DFT results

| Formula | Space group | Method | Result | measured |
|---|---|---|---|---|
| Ni4Nb | #87 | r2SCAN | mass density 9.28 g/cm^3; energy above the convex hull of competing phases 55 meV/atom; cohesive energy 5.16 eV/atom; total DOS at the Fermi energy 1.13 per eV per atom | - |
| CoFeB3 | #63 | r2SCAN | mass density 6.32 g/cm^3; energy above the convex hull of competing phases 117 meV/atom; cohesive energy 5.70 eV/atom; total DOS at the Fermi energy 0.30 per eV per atom | - |
| AuCs3O | #194 | r2SCAN | mass density 5.38 g/cm^3; energy above the convex hull of competing phases -21 meV/atom; cohesive energy 2.51 eV/atom | - |
| V2ZrCaO8 | #119 | r2SCAN+rVV10 | mass density 4.01 g/cm^3; energy above the convex hull of competing phases -17 meV/atom; cohesive energy 6.51 eV/atom | - |
| InAu2Zr2 | #127 | r2SCAN | mass density 11.14 g/cm^3; energy above the convex hull of competing phases 45 meV/atom; cohesive energy 4.70 eV/atom; total DOS at the Fermi energy 0.50 per eV per atom | - |
| AlSiCN | #26 | r2SCAN | mass density 3.24 g/cm^3; energy above the convex hull of competing phases 122 meV/atom; cohesive energy 6.01 eV/atom | - |
| AlK2F5 | #123 | r2SCAN+rVV10 | mass density 2.66 g/cm^3; energy above the convex hull of competing phases 22 meV/atom; cohesive energy 4.80 eV/atom | AlK2F5 (AlK2F5-3, orthorhombic Pbcn): density 2.97 g/cm³ (single crystal, 293 K, X-ray density, single-crystal X-ray diffraction) |
| CuNi2B | #12 | r2SCAN | mass density 8.38 g/cm^3; energy above the convex hull of competing phases 43 meV/atom; cohesive energy 5.02 eV/atom; total DOS at the Fermi energy 0.40 per eV per atom | - |
| Y2Ge | Pnma | r2SCAN+rVV10 | mass density 5.40 g/cm^3; energy above the convex hull of competing phases 61 meV/atom; cohesive energy 5.03 eV/atom; total DOS at the Fermi energy 0.36 per eV per atom | - |
| AlZn7 | #187 | r2SCAN+rVV10 | mass density 6.92 g/cm^3; energy above the convex hull of competing phases 32 meV/atom; cohesive energy 1.91 eV/atom; total DOS at the Fermi energy 0.21 per eV per atom | - |
| GeS2 | #166 | r2SCAN+rVV10 | mass density 3.82 g/cm^3; energy above the convex hull of competing phases 114 meV/atom; cohesive energy 3.69 eV/atom | GeS2 (phase not stated): density 3.09 g/cm³, cohesive energy 3.63 eV per atom (heats of formation) |
| D03-ordered AlFe3 | - | r2SCAN | mass density 6.67 g/cm^3; energy above the convex hull of competing phases 46 meV/atom; cohesive energy 4.54 eV/atom; total DOS at the Fermi energy 1.13 per eV per atom | density 6.72 g/cm³ (DO3, listed for Cr-containing AlFe3 (about 5% Cr, minor Mo, Nb, Zr, B)) |
| BeSiP2 | #122 | r2SCAN+rVV10 | mass density 2.48 g/cm^3; energy above the convex hull of competing phases -154 meV/atom; cohesive energy 4.41 eV/atom | - |
| Pr2SeS2 | #164 | HSE06 | mass density 5.15 g/cm^3; energy above the convex hull of competing phases 29 meV/atom | - |
| Y3Ag4Sn4 | Immm | r2SCAN | mass density 7.63 g/cm^3; energy above the convex hull of competing phases 2 meV/atom; cohesive energy 3.90 eV/atom; total DOS at the Fermi energy 0.21 per eV per atom | - |
| BaFe4Sb12 | Im-3 | r2SCAN | mass density 7.63 g/cm^3; energy above the convex hull of competing phases 49 meV/atom; cohesive energy 3.13 eV/atom; total DOS at the Fermi energy 0.33 per eV per atom | - |
| Ga2Fe8Si | #12 | r2SCAN | mass density 7.68 g/cm^3; energy above the convex hull of competing phases 45 meV/atom; cohesive energy 4.45 eV/atom; total DOS at the Fermi energy 0.55 per eV per atom | - |
| Hf6CO2 | P-31m | r2SCAN | mass density 13.22 g/cm^3; energy above the convex hull of competing phases 90 meV/atom; cohesive energy 7.18 eV/atom; total DOS at the Fermi energy 0.72 per eV per atom | - |
| MoK2O4 | #12 | r2SCAN+rVV10 | mass density 3.21 g/cm^3; energy above the convex hull of competing phases -126 meV/atom; cohesive energy 5.05 eV/atom | density 3.105 g/cm³ (monoclinic, X-ray powder diffraction) |
| ZnCu2SiTeS3 | #8 | r2SCAN+rVV10 | mass density 4.71 g/cm^3; energy above the convex hull of competing phases 48 meV/atom; cohesive energy 3.83 eV/atom | - |
| Ca3AlSb3 | Pnma | r2SCAN | mass density 4.09 g/cm^3; energy above the convex hull of competing phases -16 meV/atom; cohesive energy 3.52 eV/atom | density 4.14 g/cm³ (theoretical density from unit cell) |
| HT-PtTiGe | - | r2SCAN | mass density 11.22 g/cm^3; energy above the convex hull of competing phases 131 meV/atom; cohesive energy 5.59 eV/atom; total DOS at the Fermi energy 0.12 per eV per atom | - |
| YVO4 | I41/amd | r2SCAN | mass density 4.24 g/cm^3; energy above the convex hull of competing phases -200 meV/atom; cohesive energy 6.65 eV/atom | density 4.22 g/cm³ (298 K) |
| Tb2LaSe4 | #122 | r2SCAN+rVV10 | mass density 7.51 g/cm^3; energy above the convex hull of competing phases 73 meV/atom; total DOS at the Fermi energy 0.71 per eV per atom | - |
| Th5Ge4Se | #71 | r2SCAN | mass density 9.06 g/cm^3; energy above the convex hull of competing phases 10 meV/atom; cohesive energy 5.90 eV/atom; total DOS at the Fermi energy 0.42 per eV per atom | - |
| In7Ba2Ge | #115 | r2SCAN | mass density 6.45 g/cm^3; energy above the convex hull of competing phases 23 meV/atom; cohesive energy 2.95 eV/atom; total DOS at the Fermi energy 0.26 per eV per atom | - |
| Ru3Si7 | #229 | r2SCAN | mass density 5.66 g/cm^3; energy above the convex hull of competing phases 183 meV/atom; cohesive energy 5.48 eV/atom; total DOS at the Fermi energy 0.34 per eV per atom | - |
| Rh5Fe3 | #65 | r2SCAN | mass density 10.47 g/cm^3; energy above the convex hull of competing phases 62 meV/atom; cohesive energy 5.27 eV/atom; total DOS at the Fermi energy 0.65 per eV per atom | - |
| defect chalcopyrite Al2ZnTe4 | - | r2SCAN | mass density 4.81 g/cm^3; energy above the convex hull of competing phases -15 meV/atom; cohesive energy 3.11 eV/atom | density 4.91 g/cm³ (chalcopyrite type, experimental density) |
| Rh3Sr4C5 | #12 | PBEsol | mass density 5.37 g/cm^3; energy above the convex hull of competing phases 15 meV/atom; total DOS at the Fermi energy 0.28 per eV per atom | - |
| BaInO3 | Pm-3m | r2SCAN | mass density 6.58 g/cm^3; energy above the convex hull of competing phases 140 meV/atom; cohesive energy 4.60 eV/atom; total DOS at the Fermi energy 0.61 per eV per atom | - |
| rhombohedral Al4C3 | #166 | rev-vdW-DF2 | mass density 2.95 g/cm^3; energy above the convex hull of competing phases -178 meV/atom | density 3 g/cm³ (X-ray density, X-ray diffraction) |